DFT results

K2NaInBr6 [P21/c] was studied in DFT-HSE06, where its theoretical Eg^dir equals 3.82 eV.
Na3BaYO4 [Cm] was studied in DFT-r2SCAN, where its theoretical Eg^dir equals 3.13 eV.